Calculated properties

InSn₂As₂ [R3̄m] by r²SCAN → spin polarization P of the electric current (P < 0 for minority spin) 0.00 %, lowest plasma frequency ω_p along any direction 4.09 eV, max. eigenvalue of the ω_p tensor 5.54 eV, ρλ 18.7 10⁻¹⁶ Ω m², minimum ρλ over the transport axes 16.2 10⁻¹⁶ Ω m², highest ρλ among the transport axes 27.4 10⁻¹⁶ Ω m²
Hf₂Te₃ [R3m] by r²SCAN+rVV10 → spin polarization P of the electric current (P < 0 for minority spin) 0.00 %, r.m.s. velocity on the Fermi surface 3.75 10⁵ m/s, lowest plasma frequency ω_p along any direction 0.17 eV, ρλ 80.9 10⁻¹⁶ Ω m², minimum ρλ over the transport axes 54.2 10⁻¹⁶ Ω m², unscreened plasma frequency along a 1.92 eV
Sc₂NS [R3̄m] by r²SCAN → spin polarization P of the electric current (P < 0 for minority spin) 0.00 %, lowest plasma frequency ω_p along any direction 3.37 eV, max. eigenvalue of the ω_p tensor 4.73 eV, ρλ 14.5 10⁻¹⁶ Ω m², minimum ρλ over the transport axes 12.3 10⁻¹⁶ Ω m², highest ρλ among the transport axes 22.6 10⁻¹⁶ Ω m²
Sn5Te6 [R-3m] by r²SCAN → spin polarization P of the electric current (P < 0 for minority spin) 0.00 %, lowest plasma frequency ω_p along any direction 2.10 eV, max. eigenvalue of the ω_p tensor 2.68 eV, ρλ 37.1 10⁻¹⁶ Ω m², minimum ρλ over the transport axes 32.8 10⁻¹⁶ Ω m², highest ρλ among the transport axes 50.5 10⁻¹⁶ Ω m²
Y₃Pd₈Sb₄ [Fm3̄m] by r²SCAN → spin polarization P of the electric current (P < 0 for minority spin) 0.00 %, lowest plasma frequency ω_p along any direction 2.42 eV, max. eigenvalue of the ω_p tensor 2.42 eV, ρλ 27.2 10⁻¹⁶ Ω m², minimum ρλ over the transport axes 27.2 10⁻¹⁶ Ω m², highest ρλ among the transport axes 27.2 10⁻¹⁶ Ω m²
PbSn₂As₂ [R3̄m] by r²SCAN → spin polarization P of the electric current (P < 0 for minority spin) 0.00 %, lowest plasma frequency ω_p along any direction 4.04 eV, max. eigenvalue of the ω_p tensor 5.02 eV, ρλ 24.0 10⁻¹⁶ Ω m², minimum ρλ over the transport axes 19.5 10⁻¹⁶ Ω m², highest ρλ among the transport axes 27.2 10⁻¹⁶ Ω m²
Sc₇Ni₂Ga [Pmmn] by r²SCAN → spin polarization P of the electric current (P < 0 for minority spin) 0.00 %, lowest plasma frequency ω_p along any direction 0.39 eV, max. eigenvalue of the ω_p tensor 1.29 eV, ρλ 56.4 10⁻¹⁶ Ω m², minimum ρλ over the transport axes 32.5 10⁻¹⁶ Ω m², highest ρλ among the transport axes 267.8 10⁻¹⁶ Ω m²
SnTe₂ (tin ditelluride) [P3̄m1] by r²SCAN+rVV10 → spin polarization P of the electric current (P < 0 for minority spin) 0.00 %, r.m.s. velocity on the Fermi surface 4.35 10⁵ m/s, lowest plasma frequency ω_p along any direction 2.02 eV, ρλ 49.1 10⁻¹⁶ Ω m², minimum ρλ over the transport axes 37.0 10⁻¹⁶ Ω m², highest ρλ among the transport axes 58.6 10⁻¹⁶ Ω m²
Ba₂BiCdO₆ [R3̄] by r²SCAN → spin polarization P of the electric current (P < 0 for minority spin) 0.00 %, lowest plasma frequency ω_p along any direction 2.42 eV, max. eigenvalue of the ω_p tensor 2.66 eV, ρλ 25.4 10⁻¹⁶ Ω m², minimum ρλ over the transport axes 23.2 10⁻¹⁶ Ω m², highest ρλ among the transport axes 26.6 10⁻¹⁶ Ω m²
Hf₂ReB₂ [P4/mbm] by r²SCAN → spin polarization P of the electric current (P < 0 for minority spin) 0.00 %, lowest plasma frequency ω_p along any direction 3.00 eV, max. eigenvalue of the ω_p tensor 5.41 eV, ρλ 19.6 10⁻¹⁶ Ω m², minimum ρλ over the transport axes 10.7 10⁻¹⁶ Ω m², highest ρλ among the transport axes 33.8 10⁻¹⁶ Ω m²
NaW3Te3 [P63/m] by r²SCAN+rVV10 → spin polarization P of the electric current (P < 0 for minority spin) 0.00 %, r.m.s. velocity on the Fermi surface 4.02 10⁵ m/s, lowest plasma frequency ω_p along any direction 0.20 eV, ρλ 105.2 10⁻¹⁶ Ω m², minimum ρλ over the transport axes 36.6 10⁻¹⁶ Ω m², unscreened plasma frequency along a 0.20 eV
Zr5Ti4 [P6/mmm] by r²SCAN → spin polarization P of the electric current (P < 0 for minority spin) 0.00 %, lowest plasma frequency ω_p along any direction 2.42 eV, max. eigenvalue of the ω_p tensor 2.66 eV, ρλ 20.3 10⁻¹⁶ Ω m², minimum ρλ over the transport axes 19.1 10⁻¹⁶ Ω m², highest ρλ among the transport axes 23.3 10⁻¹⁶ Ω m²